HSE06 on r2SCAN geometries run on gallium zinc oxide (amorphous, 1 Ga per 1 Zn), Ga atom (bonded to 4 O; 2.73 Å from the defect) at interstitial H (charge -1; as H on metal; nearest metals Ga at 1.5 Å, Zn at 2.1 Å, Ga at 2.7 Å, Zn at 2.9 Å and Ga at 3.1 Å) (remark: such values missed their lab check; a learned potential made the glass; usually not the lowest form at this charge) finished: ⁷¹Ga quadrupole coupling C_Q (eQV_zz/h) = -12.1 MHz
r2SCAN run on indium gallium oxide (amorphous, 1 In per 2 Ga), Ga atom (bonded to 5 O at 1.84 to 2.02 Å), defect-free, melt-quenched sample 5 (remark: such values missed their lab check; a learned potential made the glass) finished: ⁷¹Ga quadrupole coupling C_Q (eQV_zz/h) = -9.2 MHz, quadrupole asymmetry parameter η = 0.89
r2SCAN run on indium gallium oxide (amorphous, 1 In per 5 Ga), Ga atom (bonded to 5 O at 1.87 to 1.98 Å), defect-free, melt-quenched sample 3 (remark: such values missed their lab check; a learned potential made the glass; the sign means little, as η is near 1) finished: ⁷¹Ga quadrupole coupling C_Q (eQV_zz/h) = 15.0 MHz, quadrupole asymmetry parameter η = 0.97
HSE06 on r2SCAN geometries run on amorphous In-Ga-Zn oxide (In:Ga:Zn = 3:2:1), Ga atom (bonded to 4 O; 3.41 Å from the defect) at an O vacancy (charge 0; the missing O was bonded to 1 In, 1 Ga and 1 Zn; nearest metals Zn at 1.5 Å, Ga at 1.7 Å, In at 2.5 Å, In at 3.1 Å and Ga at 3.4 Å) (remark: such values missed their lab check; a learned potential made the glass) finished: ⁷¹Ga quadrupole coupling C_Q (eQV_zz/h) = -21.5 MHz
LAK on r2SCAN geometries run on indium gallium oxide (amorphous, 1 In per 1 Ga), Ga atom (bonded to 4 O; 2.34 Å from the defect) at an O vacancy (charge +2; the missing O was bonded to 3 Ga; nearest metals Ga at 2.0 Å, Ga at 2.2 Å, Ga at 2.3 Å, Ga at 3.2 Å and In at 3.5 Å) (remark: such values missed their lab check; a learned potential made the glass) finished: ⁷¹Ga quadrupole coupling C_Q (eQV_zz/h) = 28.3 MHz
LAK on r2SCAN geometries run on amorphous In-Ga oxide (In:Ga = 2:1), Ga atom (bonded to 4 O; 3.00 Å from the defect) at an O vacancy holding one H (charge +1; as H on metal; the missing O was bonded to 2 In and 1 Ga; nearest metals Ga at 1.9 Å, In at 2.1 Å, In at 2.4 Å, Ga at 3.0 Å and In at 3.1 Å) (remark: such values missed their lab check; a learned potential made the glass) finished: ⁷¹Ga quadrupole coupling C_Q (eQV_zz/h) = -18.1 MHz
r2SCAN run on a-In–Ga–Zn–O with cation ratio In:Ga:Zn = 1:4:1, Ga atom (bonded to 4 O at 1.81 to 1.89 Å) (the higher in coupling of 2 such), defect-free, melt-quenched sample 8 (remark: such values missed their lab check; a learned potential made the glass) finished: ⁷¹Ga quadrupole coupling C_Q (eQV_zz/h) = -16.6 MHz, quadrupole asymmetry parameter η = 0.34
HSE06 on r2SCAN geometries run on a-In–Ga–Zn–O with cation ratio In:Ga:Zn = 2:3:1, Ga atom (bonded to 5 O at 1.89 to 2.06 Å), defect-free, melt-quenched sample 8 (remark: such values missed their lab check; a learned potential made the glass; the sign means little, as η is near 1) finished: ⁷¹Ga quadrupole coupling C_Q (eQV_zz/h) = 7.4 MHz
HSE06 on r2SCAN geometries run on amorphous In-Ga-Zn oxide (In:Ga:Zn = 1:3:2), Ga atom (bonded to 5 O; 3.63 Å from the defect) at interstitial H (charge -1; as a hydroxyl; nearest metals Ga at 2.3 Å, Zn at 2.5 Å, Zn at 3.0 Å, In at 3.2 Å and Zn at 3.4 Å) (remark: such values missed their lab check; a learned potential made the glass; metals trap two of the electrons, and in HSE06 such forms are almost never as stable as charge +1) finished: ⁷¹Ga quadrupole coupling C_Q (eQV_zz/h) = -20.9 MHz
HSE06 on r2SCAN geometries run on a-InGaZnO₄, Ga atom (bonded to 4 O; to 5 O without the defect; 3.63 Å from the defect) at interstitial H (charge -1; as H on metal; nearest metals Zn at 1.6 Å, In at 1.9 Å, Zn at 2.5 Å, Ga at 3.5 Å and Ga at 3.5 Å) (remark: such values missed their lab check; a learned potential made the glass; usually not the lowest form at this charge) finished: ⁷¹Ga quadrupole coupling C_Q (eQV_zz/h) = -25.3 MHz
r2SCAN run on gallium zinc oxide (amorphous, 1 Ga per 2 Zn), Ga atom (bonded to 4 O; 1.92 Å from the defect) at an O vacancy (charge +2; the missing O was bonded to 1 Ga and 2 Zn; nearest metals Ga at 1.9 Å, Zn at 2.6 Å, Zn at 3.0 Å, Ga at 3.0 Å and Zn at 3.6 Å) (remark: such values missed their lab check; a learned potential made the glass) finished: ⁷¹Ga quadrupole coupling C_Q (eQV_zz/h) = 25.1 MHz, quadrupole asymmetry parameter η = 0.42
HSE06 on r2SCAN geometries run on gallium zinc oxide (amorphous, 5 Ga per 1 Zn), Ga atom (bonded to 3 O and 1 H; to 4 O without the defect; 1.74 Å from the defect) at an O vacancy holding one H (charge +1; as H on metal; the missing O was bonded to 2 Ga and 1 Zn; nearest metals Ga at 2.0 Å, Ga at 2.0 Å, Zn at 2.6 Å, Ga at 3.1 Å and Ga at 3.3 Å) (remark: such values missed their lab check; a learned potential made the glass) finished: ⁷¹Ga quadrupole coupling C_Q (eQV_zz/h) = 27.4 MHz
HSE06 on r2SCAN geometries run on amorphous Ga2O3, Ga atom (bonded to 5 O at 1.82 to 2.28 Å), defect-free, quenched sample 6 (remark: such values missed their lab check; a learned potential made the glass) finished: ⁷¹Ga quadrupole coupling C_Q (eQV_zz/h) = 19.8 MHz
HSE06 on r2SCAN geometries run on a-In–Ga–Zn–O with cation ratio In:Ga:Zn = 2:1:1, Ga atom (bonded to 4 O; 3.95 Å from the defect) at an O vacancy with one H 2.6 Å away (charge -1; as H on metal; the missing O was bonded to 2 In and 2 Zn; the metals nearest to the vacant site are Zn at 1.6 Å, In at 1.9 Å, In at 2.1 Å, Zn at 2.5 Å and Zn at 3.5 Å) (remark: such values missed their lab check; a learned potential made the glass; metals trap two of the electrons, and in HSE06 such forms are almost never as stable as charge +1) finished: ⁷¹Ga quadrupole coupling C_Q (eQV_zz/h) = 18.1 MHz
LAK on r2SCAN geometries run on gallium zinc oxide (amorphous, 2 Ga per 1 Zn), Ga atom (bonded to 4 O; 2.92 Å from the defect) at interstitial H (charge -1; as a hydroxyl; nearest metals Zn at 2.2 Å, Zn at 2.5 Å, Ga at 2.5 Å, Ga at 2.7 Å and Ga at 2.7 Å) (remark: such values missed their lab check; a learned potential made the glass; the structure isn't a minimum in HSE06; metals trap two of the electrons; includes a lasting rearrangement of the glass) finished: ⁷¹Ga quadrupole coupling C_Q (eQV_zz/h) = 4.8 MHz
r2SCAN run on a-In–Ga–Zn–O with cation ratio In:Ga:Zn = 5:1:6, Ga atom (bonded to 4 O at 1.82 to 1.88 Å), defect-free, melt-quenched sample 6 (remark: such values missed their lab check; a learned potential made the glass) finished: ⁷¹Ga quadrupole coupling C_Q (eQV_zz/h) = -9.1 MHz, quadrupole asymmetry parameter η = 0.18
HSE06 on r2SCAN geometries run on amorphous In-Ga-Zn oxide (In:Ga:Zn = 1:3:6), Ga atom (bonded to 4 O; 2.43 Å from the defect) at interstitial H (charge -1; as a hydroxyl; nearest metals Zn at 2.4 Å, Ga at 2.4 Å, Ga at 2.6 Å, Ga at 2.8 Å and Zn at 3.1 Å) (remark: such values missed their lab check; a learned potential made the glass; metals trap two of the electrons, and in HSE06 such forms are almost never as stable as charge +1) finished: ⁷¹Ga quadrupole coupling C_Q (eQV_zz/h) = -26.9 MHz
HSE06 on r2SCAN geometries run on a-In–Ga–Zn–O with cation ratio In:Ga:Zn = 1:2:1, Ga atom (bonded to 4 O; 3.71 Å from the defect) at an O vacancy holding one H (charge -1; as H on metal; the missing O was bonded to 1 In, 1 Ga and 1 Zn; nearest metals Ga at 1.8 Å, Zn at 2.1 Å, In at 2.6 Å, Zn at 3.0 Å and Ga at 3.2 Å) (remark: such values missed their lab check; a learned potential made the glass; it may ionize in a larger cell; metals trap two of the electrons, and in HSE06 such forms are almost never as stable as charge +1; the sign means little, as η is near 1) finished: ⁷¹Ga quadrupole coupling C_Q (eQV_zz/h) = -17.7 MHz
r2SCAN run on a-In–Ga–Zn–O with cation ratio In:Ga:Zn = 10:1:1, Ga atom (bonded to 4 O at 1.82 to 1.90 Å), defect-free, melt-quenched sample 5 (remark: such values missed their lab check; a learned potential made the glass) finished: ⁷¹Ga quadrupole coupling C_Q (eQV_zz/h) = 19.1 MHz, quadrupole asymmetry parameter η = 0.30
LAK on r2SCAN geometries run on a-In–Ga–Zn–O with cation ratio In:Ga:Zn = 2:1:2, Ga atom (bonded to 5 O; to 4 O without the defect; 2.69 Å from the defect) at an O vacancy (charge 0; the missing O was bonded to 2 Ga and 1 Zn; nearest metals Ga at 1.3 Å, Zn at 1.9 Å, Ga at 2.7 Å, Zn at 2.8 Å and In at 3.4 Å) (remark: such values missed their lab check; a learned potential made the glass; includes a lasting rearrangement of the glass) finished: ⁷¹Ga quadrupole coupling C_Q (eQV_zz/h) = -24.5 MHz
HSE06 on r2SCAN geometries run on a-In–Ga–Zn–O with cation ratio In:Ga:Zn = 1:1:4, Ga atom (bonded to 5 O; to 4 O without the defect; 2.71 Å from the defect) at interstitial H (charge -1; as a hydroxyl; nearest metals Zn at 2.4 Å, Ga at 2.6 Å, Zn at 2.6 Å, Ga at 2.7 Å and Zn at 2.8 Å) (remark: such values missed their lab check; a learned potential made the glass; the structure isn't a minimum in HSE06; it may ionize in a larger cell; metals trap two of the electrons, and in HSE06 such forms are almost never as stable as charge +1; includes a lasting rearrangement of the glass; the sign means little, as η is near 1) finished: ⁷¹Ga quadrupole coupling C_Q (eQV_zz/h) = -19.8 MHz
LAK on r2SCAN geometries run on gallium zinc oxide (amorphous, 1 Ga per 5 Zn), Ga atom (bonded to 4 O; 3.61 Å from the defect) at an O vacancy (charge +2; the missing O was bonded to 4 Zn; nearest metals Zn at 1.6 Å, Zn at 1.9 Å, Zn at 2.2 Å, Zn at 2.5 Å and Zn at 3.1 Å) (remark: such values missed their lab check; a learned potential made the glass; includes a lasting rearrangement of the glass) finished: ⁷¹Ga quadrupole coupling C_Q (eQV_zz/h) = 13.3 MHz